compound	case	functional	remark	result
gas-phase dissociative electron attachment e⁻ + Mg(OH)(OMe) → Mg(OH) + OCH3⁻	-	ωB97M-V//ωB97X-D3(BJ)	not checked against measurements	thermodynamic threshold energy at 0 K 2.60 eV
reaction Mo(PhEt)2* → Mo(PhEt)* + PhEt* on Mo(110) precovered with 4.6 H per nm²	1.75 nm² cell, PhEt: ethylbenzene	harmonic transition-state theory on RPBE//rev-vdW-DF2	the path may rise further; any barrier to entering the layer is left out; only an estimate, as no saddle converged; may be too fast, as any rise to the separated fragments isn't counted	log10(reaction probability per collision from the gas) at 300 °C, site blocking by the layer ignored -18.6